Crystal; Symmetry; System; Method; Remark; Result
N on Si's site with added H near the interface of nitrided SiO2 on Si(001); -; 7.6 Å on the silicon side of interface no. 1; r2SCAN meta-GGA; "one site in one model; not checked against measurements"; E_bind of H (isolated-atom reference, positive = stable against loss of the atom), same charge +1 with and without the atom 2.30 eV
ferroelectric o-phase (Pca21) HfO2 (111) layer between two grounded Ru (0001) contacts; -; 6 cation planes thick, hcp Ru strained to fit the film, abrupt single-domain model, polarization counted from cubic fluorite, with 1/2 O added for each outermost cation at its top interface, polarized away from the top interface; RPBE on r²SCAN+rVV10 geometries; not checked against measurements; top-interface n-type SBH change from its stoichiometric value 0.52 eV
YAl3N4; Cm; Mn on Al's site, an ordered alloy, on the 2a site with 4 N neighbours at a mean 1.95 Å; DD-RSH-CAM; this method missed its lab check on levels; "no-phonon line energy for electron trapping by the defect in charge state 0 2.55 eV; dFC (electron capture, initial charge state 0) 0.81 eV; mean phonon energy ħω for electron capture at q = 0 80 meV; Huang–Rhys factor (lower bound) for electron capture in the 0 charge state 10.1; classical electron capture barrier for charge state 0 0.93 eV; emission peak energy for radiative electron capture in charge state 0 1.74 eV"
clean Si(001)-(2×1) surface; -; reaction Ge2H6(g) → Ge2H5* + H* (dissociative adsorption) at neighbouring atoms of two dimers in one row (bare Ge and bare Ge), periodic surface cell, 2.36 nm²; transition-state theory on r²SCAN+rVV10; this method missed its lab check on barriers; "log10 of the rate constant in s⁻¹ from the adsorbed state at 400 °C 9.1; log10 of the rate constant in s⁻¹ from the adsorbed state at 600 °C 9.6"
zinc-blende SiC; -; Mn dopant on a Si site (Mn_Si), 3C polytype, charge -2, spin 5/2, about Td symmetry, nucleus: Mn with 4 C at 2.06 Å, part of the defect and with the most spin; r²SCAN on HSE06 geometries; "transition-metal guests' couplings missed their lab check; the orbital term is left out, and may be large"; "⁵⁵Mn isotropic hyperfine coupling constant -35.4 MHz; dipolar part T of the ⁵⁵Mn hyperfine interaction (A∥ = a_iso + 2T) 0.00 MHz"
monoclinic HfO2(001)/amorphous SiO2 stack; -; "Si atom (bonded to 4 O at 1.57 to 1.75 Å; 2.6 Å from the defect's centre; 1.1 Å into the amorphous SiO2 from the interface) at an O vacancy (charge +2; 1.9 Å into the amorphous SiO2 from the interface) in a stack"; r²SCAN ΔSCF on HSE06 geometries; "atoms' shifts narrowly missed their lab check; one small model of the interface; includes a wider rearrangement of the stack; the frozen core made Si's shifts 12% too large in test molecules"; Si 2p core-level shift relative to the same atom in the defect-free structure 1.30 eV
hexagonal La2O3; -; H–vacancy defect pair (H_i–Va_O), charge -3, spin 1, on the O site with 4 La at a mean 2.39 Å, about C3v symmetry, nucleus: La with 7 O at 2.34 to 2.76 Å, 4.02 Å from the atom with the most spin, mean of 6 alike; HSE06 hybrid DFT; "hardly checked against measurements for such a metal; not fully relaxed; the orbital term is left out, and may be large; the isotropic part lacks core polarization"; "isotropic part of the ¹³⁹La hyperfine tensor 2.90 MHz; anisotropic HF constant b of ¹³⁹La (defined by A∥ = a + 2b) 0.12 MHz"
tetragonal SrTiO3; I4/mcm; Pd on Ti's site, charge -1, spin 1/2, about C1 symmetry, nucleus: O with 1 Ti at 1.93 Å, 1 Pd at 2.00 Å and 4 Sr at 2.65 to 2.83 Å, 2.0 Å from the atom with the most spin; r²SCAN on HSE06 geometries; some of the distortion may be the host's own; "¹⁷O quadrupole coupling constant -5.78 MHz; spin-up minus spin-down electron count in the atom's Voronoi cell 0.018 electrons"
gas-phase dissociative ionization e⁻ + CrO2(OH)(OiPr) → CrO2(OiPr)⁺ (rearranged) + OH + 2 e⁻; -; -; r²SCAN-D4//ωB97X-D3(BJ); not checked against measurements; 0 K thermochemical limit for the reaction 11.82 eV
Mo(110)-(2×1)-O with O in threefold hollows at half-monolayer coverage; -; band of the O-H stretch of OH bonded to three Mo (one mode per cell) at the reacting site after the step H2O → OH* + H* (H2O dissociates at a bond to H), supercell cross-section 1.1 nm²; rev-vdW-DF2; the product may have lower forms; ⟨d⟩ of the stretching bonds 0.981 angstrom
a shorted capacitor of wurtzite Al0.67Sc0.33N (0001) between Pt(111) electrodes; -; 8 cation planes thick, ordered alloy with zigzag chains of the rarer cation, fcc Pt strained to fit the film, abrupt single-domain model, with Al in place of the metal of the electrode's first plane at its top interface, polarized toward the top interface; LDA on r²SCAN+rVV10 geometries; "the same calculation in HSE06 missed its lab check; an electrode reconstructed"; "electron SBH at the interface on the tail side of the polarization vector 1.43 eV; EC − EF at the interface that the polarisation points towards 1.03 eV; hole injection barrier at the electrode from which the polarization points away 1.24 eV; depth of the valence-band maximum below the electrode Fermi level (P toward the interface) 1.64 eV"
SiH3Cl* → SiH3* + Cl* reaction on CO-precovered (6.2 CO/nm²) RuSi(110) of CsCl type with Ru/Si termination; -; cell cross-section 0.97 nm^2; RPBE//rev-vdW-DF2; -; "transition-state energy referenced to the vapour-phase reactant 1.03 eV; change in transition-state energy from the clean surface, with both energies relative to the gas 0.95 eV"